Calculations on BaIrIn$_{5}$ (P4/mmm) with DFT (r2SCAN) yield a DOS at E$_{F}$ with SOC of 0.32 per eV per atom.
With DFT (r2SCAN), we obtain for Na4Pu3ZrS8 (R-3m) a DOS at E$_{F}$ with SOC of 0.74 per eV per atom.
With DFT (r2SCAN), we obtain for HfPo (P6$_{3}$/mmc) a DOS at E$_{F}$ with SOC of 0.26 per eV per atom.
With r2SCAN+rVV10, we obtain for In5SnBi4 (P4/mmm) a DOS at E$_{F}$ with SOC of 0.49 per eV per atom.
Calculations on MgIn$_{14}$Bi (Amm2) with DFT (r2SCAN) yield a DOS at E$_{F}$ with SOC of 0.41 per eV per atom.
With DFT (r2SCAN), we obtain for Hf$_{2}$Co$_{3}$Al (P6$_{3}$/mmc) a DOS at E$_{F}$ with SOC of 0.82 per eV per atom and an atomisation energy per atom including spin-orbit effects of 5.29 eV/atom.
With DFT (r2SCAN), we obtain for HfPdZnIn (F-43m) a DOS at E$_{F}$ with SOC of 0.33 per eV per atom.
With DFT (r2SCAN), we obtain for YPd7Sn2 (I4/mmm) a DOS at E$_{F}$ with SOC of 0.33 per eV per atom.
Calculations on Hf$_{3}$Ni$_{12}$Ga (P4/mmm) with DFT (r2SCAN) yield a DOS at E$_{F}$ with SOC of 0.34 per eV per atom.
Calculations on RhHf3S6 (R-3) with DFT (r2SCAN) yield a DOS at E$_{F}$ with SOC of 0.32 per eV per atom and an atomisation energy per atom including spin-orbit effects of 5.63 eV/atom.
With DFT (r2SCAN), we obtain for K$_{2}$PaWO$_{6}$ (Fm$\bar{3}$m) a DOS at E$_{F}$ with SOC of 0.41 per eV per atom.
Calculations on HfZr$_{2}$Ni$_{2}$Pd$_{2}$As$_{4}$ (Pm) with DFT (r2SCAN) yield a DOS at E$_{F}$ with SOC of 0.12 per eV per atom.
With DFT (r2SCAN), we obtain for Ag3AlSn (P21/m) a DOS at E$_{F}$ with SOC of 0.32 per eV per atom.
Calculations on Ac$_{2}$MgGa$_{7}$ (P$\bar{4}$m2) with DFT (r2SCAN) yield a DOS at E$_{F}$ with SOC of 0.26 per eV per atom.
With DFT (r2SCAN), we obtain for Pd6Au5Sb (Immm) a DOS at E$_{F}$ with SOC of 0.28 per eV per atom.
Calculations on Ag$_{5}$SnSe$_{5}$ (C2/m) with DFT (r2SCAN) yield a DOS at E$_{F}$ with SOC of 0.40 per eV per atom.
Calculations on Rh$_{5}$PdSn$_{3}$ (P6$_{3}$/mcm) with DFT (r2SCAN) yield a DOS at E$_{F}$ with SOC of 0.86 per eV per atom.
With DFT (r2SCAN), we obtain for Fe$_{2}$RhPt (Cmmm) a DOS at E$_{F}$ with SOC of 0.55 per eV per atom and an atomisation energy per atom including spin-orbit effects of 5.15 eV/atom.
Calculations on Hf$_{2}$Rh$_{5}$Ge (Pbam) with DFT (r2SCAN) yield a DOS at E$_{F}$ with SOC of 0.43 per eV per atom.
With r2SCAN+rVV10, we obtain for Sb$_{2}$Se (P2$_{1}$/m) a DOS at E$_{F}$ with SOC of 0.05 per eV per atom.
With DFT (r2SCAN), we obtain for SrAu5Ga2 (Immm) a DOS at E$_{F}$ with SOC of 0.38 per eV per atom.
Calculations on MgRuCuSn (F$\bar{4}$3m) with DFT (r2SCAN) yield a DOS at E$_{F}$ with SOC of 0.47 per eV per atom.
Calculations on Mg$_{2}$AuZn$_{6}$ (C2/m) with DFT (r2SCAN) yield a DOS at E$_{F}$ with SOC of 0.22 per eV per atom.
Calculations on Mg$_{2}$VAu$_{8}$ (C2/m) with DFT (r2SCAN) yield a DOS at E$_{F}$ with SOC of 0.34 per eV per atom.